dissociation of CH3O* into HCHO* and H* on N-terminated ε-TaN(10-11) | harmonic transition-state theory on rev-vdW-DF2 (remark: this method missed its lab check on barriers) | decadic logarithm of the forward rate coefficient in s⁻¹ at 200 °C: 1.2 | decadic logarithm of the forward rate coefficient in s⁻¹ at 300 °C: 3.2 | decadic logarithm of the forward rate coefficient in s⁻¹ at 400 °C: 4.6 | log10 of the backward rate constant in site⁻¹ s⁻¹ at 300 °C and unit coverages: -2.9
zircon-type hafnium silicate, P–vacancy complex (P_{Si}–Va_{Hf}), charge -1, atom: P with 4 O at 1.50 to 1.56 Å, part of the defect | r2SCAN ΔSCF (remark: such values missed their lab check, which had only other elements) | P 2p binding energy minus that of phosphorus substituting for silicon in charge state +1: -1.14 eV | P 2p BE shift due to initial-state effects, relative to the P-on-Si defect at q = +1: -1.17 eV | final-state contribution to the P 2p core-level shift relative to P on the Si site in charge state +1: 0.03 eV
indium gallium oxide (amorphous, 1 In per 2 Ga), O atom (bonded to 4 In; 2.63 Å from the defect) at interstitial H (charge -1; as a hydroxyl; nearest metals Ga at 2.5 Å, Ga at 2.6 Å, In at 2.7 Å, In at 3.2 Å and Ga at 3.2 Å) | HSE06 on r2SCAN geometries (remark: such values missed their lab check; a learned potential made the glass; metals trap two of the electrons, and in HSE06 such forms are almost never as stable as charge +1) | oxygen-17 quadrupolar coupling C_Q: -3.25 MHz
γ-InSe (R3m) with Cl on 3.12% of the Se sites (5.3×10²⁰ cm⁻³), bulk layered crystal, periodic array of neutral dopants, site beside 3 In (in its layer's upper half, along z), at the undoped r2SCAN+rVV10 lattice, no spin-orbit coupling | LAK on r2SCAN+rVV10 geometries (remark: not checked against measurements; the sampled k-points may miss some valleys) | Fermi energy above the conduction band edge for jellium doping of the pure host to the same electron density: 0.650 eV
C on O's site with added H near the interface of amorphous Al2O3 on amorphous In3GaZn2O8, 0.3 Å into the amorphous Al2O3 from interface 1 | r2SCAN (remark: one site in one model; includes a wider rearrangement of the stack; an unsure charge correction; the passivant doesn't stay bonded at the defect; not checked against measurements) | defect passivation energy, H2 molecule reference, mid-gap Fermi level of amorphous In3GaZn2O8 (negative = energy released): -1.45 eV
aluminum nitride (P6_3mc, #186), oxygen interstitial at an a-type edge dislocation threading along [0001], Burgers vector 1/3⟨11-20⟩, line along [0001], glide plane (1-100), core structure: 4 ring, one defect per 10.0 Å of line | HSE06 on r2SCAN geometries (remark: not checked against measurements) | ground-state charge of the core-segregated defect with E_F at the middle of the band gap: -1 e | most stable charge state in the bulk with the Fermi level at mid-gap: 0.00 e | Fermi level above the bulk VBM at which the defect at the core changes between charge states +1 and -1: 2.29 eV | charge transition level ε(+3/+2) in the bulk, relative to the VBM: 0.32 eV | charge transition level ε(+2/0) in the bulk, relative to the VBM: 1.78 eV | charge transition level ε(0/-2) in the bulk, relative to the VBM: 3.32 eV
the gas-phase dissociation AlMe2(hmds)⁻ → AlMe2⁻ + hmds, hmds: bis(trimethylsilyl)amido | ωB97M-V//ωB97X-D3(BJ) (remark: not checked against measurements; the ion is at best metastable) | ΔE_diss(0 K): 3.90 eV
amorphous InGaZnO4 quenched at 270 K/ps, O atom (neighbours Ga at 1.83 Å (which has 4 O), Zn at 1.93 Å (4 O), In at 2.14 Å (4 O); 2.96 Å from the defect) at an O vacancy holding one H (charge 0; as H on metal; the missing O was bonded to 2 In and 2 Zn; nearest metals Zn at 1.7 Å, Zn at 1.8 Å, Ga at 2.7 Å, In at 2.7 Å and Ga at 3.3 Å) | LAK on r2SCAN geometries (remark: a learned potential made the glass; it may ionize in a larger cell; this form is never the stable one in HSE06) | spin-up minus spin-down s-electron count in the atomic PAW sphere: 0.014 electrons | p-projected spin density integrated over the atomic PAW sphere: 0.091 electrons
[Ti(SO4)(H2O)5]+ in aqueous media, octahedral, doublet, ligand bound by 1 sulfuryl O; ligand, in any protonation state: sulfate | ωB97M-V/SMD//B3LYP-D4 with 12 explicit outer waters | total charge on the outer waters from IAO population analysis: 0.55 e
rutile germanium dioxide (P4_2/mnm, #136), As–vacancy complex (As_{Ge}–Va_{Ge}), charge -2, spin 1/2, about C1 symmetry, nucleus: O with 2 Ge at 1.77 Å, 2.79 Å from the atom with the most spin | r2SCAN on HSE06 geometries (remark: in a test radical the isotropic part was over 25% off the all-electron value) | isotropic ¹⁷O HFCC: -10.4 MHz | A_dip(¹⁷O) (A∥ = A_iso + 2A_dip): -6.10 MHz
reaction Ti(N(CH3)2)2Cl2* → Ti(CH3NCH2)(N(CH3)2)Cl2* + H* on Al-terminated Al3Ti(110) precovered with 5.0 C2H5 per nm², supercell area of 1.4 nm² | RPBE//rev-vdW-DF2 (remark: the barrier may be too high, as the path starts above the reactants' lowest state; the program warned about an electronic state; the layer rearranges into a higher form than its reference, and a lower one may exist) | energy of the activated complex relative to the reactant in the gas phase: 3.05 eV
Ti(CH3)Cl adsorbate on a Si/Ti-terminated (131) slab of C54-type TiSi2 (bulk axes a < b < c) | optB88-vdW//rev-vdW-DF2 (remark: the same calculation in rev-vdW-DF2 missed its lab check) | formation energy ΔE_f with respect to solid titanium and gaseous CH4, HCl and H2: -3.17 eV
(11-20) face of 4H-SiC, initially bare, after uptake of 3.7 S per square nanometre, reaction H2S(g) → S(surface) + H2(g), 1.07 nm² supercell | HSE06//r2SCAN+rVV10 (remark: r2SCAN+rVV10 missed its lab check on metals) | average ΔE of reaction over the coverage range from zero to the present coverage: -1.27 eV
baddeleyite (zirconia), Nb–H complex (Nb_{Zr}–H_{i}), charge -1, spin 1/2, about C1 symmetry, nucleus: H with 1 Nb at 1.77 Å and 1 Zr at 2.25 Å, part of the defect, 1.77 Å from the atom with the most spin | HSE06 | ¹H isotropic hyperfine coupling constant: -41.1 MHz | ¹H anisotropic hyperfine constant b (A∥ = a + 2b): 8.94 MHz | spin-up minus spin-down electron count in the atom's Voronoi cell: -0.004 electrons | site-projected net spin of s character (PAW sphere): -0.011 electrons
a-SiO2 with F coverage of 4.1 nm⁻², C atom (bonded to 2 H and 2 C; one of 2 alike) of intact adsorbed BuNH2, adsorbed at an areal density of 0.69/nm² | r2SCAN ΔSCF on r2SCAN+rVV10 geometries (remark: not checked against measurements; one small patch, and a learned potential made the glass; the surface is metastable, as it has a lower form) | core-level C 1s binding-energy shift (relative to C bonded to 2 H and 2 C in gaseous BuNH2, a mean over 2 such atoms): 0.62 eV | initial-state part of the C 1s shift (relative to C bonded to 2 H and 2 C in gaseous BuNH2, a mean over 2 such atoms): 1.16 eV | final-state (screening) part of the C 1s shift (relative to C bonded to 2 H and 2 C in gaseous BuNH2, a mean over 2 such atoms): -0.54 eV
missing O atom near the SiO2-on-4H-SiC interface on the polar faces (model 3), C-face (000-1) 4H-SiC/a-SiO2 interface 2, site 4.4 Å into the SiO2, bonded to 2 Si | HSE06 (remark: one site in one model; one charge is only metastable; this method missed its lab check; includes rebonding) | ΔQ (+2/0): 9.4 amu^½ Å
ordered In0.25Al0.75P (P-43m, #215), Ta-on-Al substitution (Ta_{Al}), ordered alloy | DD-RSH-CAM | nearest-neighbour Ta–P distance, charge state -1: 2.46 Å | Δr(Ta) from the lattice site, q = -1: 0.01 Å
gas-phase dissociative ionization e⁻ + ScCl3(NCMe) → ScCl2(NCMe) + Cl⁺ + 2 e⁻, NCMe: acetonitrile | CCSD(T)//ωB97X-D3(BJ) (remark: not checked against measurements) | thermochemical threshold at 0 K: 18.06 eV
hydroxylated monoclinic HfO2(001), with 7.6 bridging OH per nm², C atom (bonded to O and 2 C; one of 2 alike) of intact adsorbed acetylacetone (enol), coverage 0.95 per nm² | r2SCAN ΔSCF on r2SCAN+rVV10 geometries (remark: its lab check passed, but had no case like this; at best metastable, as a reacted form is lower; less sure, as electrons probably drifted into a level that the hole pulls down) | C 1s binding energy (referenced to the vacuum level of the adsorbate-free surface, calibrated to one measured line): 292.50 eV
isolated W adatom on monolayer WS2 under 1.5% biaxial tensile strain | transition-state theory on PBEsol with r2SCAN+rVV10's prefactor (remark: the same calculation in r2SCAN+rVV10 missed its lab check on barriers; a closer site of lower spin may have been missed; the adatom is metastable, as it's lower once it enters or rearranges the surface) | single-path hopping rate in the most favourable direction at 25 °C: 140 s⁻¹ | single-path hopping rate in the most favourable direction at 100 °C: 18000 s⁻¹ | single-path hopping rate in the most favourable direction at 250 °C: 4.9e+06 s⁻¹ | single-path hopping rate in the most favourable direction at 400 °C: 1.1e+08 s⁻¹
vanadium disilicide (P6_222, #180), interstitial N diffusion, rate-limiting transition state for 3D diffusion, N with 3 Si and 1 V neighbors | r2SCAN | nearest N–Si separation: 1.81 Å | nearest N–V separation: 1.84 Å | distance from N to the nearest ideal V lattice site: 1.53 Å | jump length of N: 1.56 Å
amorphous carbon-doped silicon oxide (SiCOH) with a methyl/Si molar ratio of unity (represented by Si22C22O33H66), one Cl2 molecule, most stable location in one simulation box, center-to-nearest-atom distance in undisturbed glass: 2.36 Å, shortest contact: Cl···H 2.66 Å | r2SCAN+rVV10 (remark: not checked against measurements; the glass is a bond-switching model; for the intact gas, which may also react with the glass) | dissolution energy (referenced to the free gas, negative if favorable): -0.50 eV | solution-energy zero-point correction ΔE_ZPE: 0.02 eV
fluorinated beta-Ga2O3(010), 11.6 F/nm², ligand transfer F* + AlCl(CH3)2 → Cl* + AlF(CH3)2, which hands Cl to a top Ga atom (originally bonded to 3 F and 2 O), 1.37 nm² supercell | rev-vdW-DF2//r2SCAN+rVV10 (remark: not checked against measurements; the ligand ends on another atom; the surface is metastable, as it has a lower form) | reaction energy at infinite separation of both reactants and products: -0.58 eV | energy of the desorbed gaseous product relative to its adsorbed state: 1.33 eV
cubic boron arsenide (F-43m, #216), P-on-B substitution (P_{B}), charge state q = 0 | HSE06 (partly with r2SCAN force constants) + T-matrix (remark: not checked against measurements; rough, as its electronic state depends on the k-points; the force constants are rough) | lowest resonant phonon-scattering frequency, sharp or broad, from the scattering phase shifts: 2.2 THz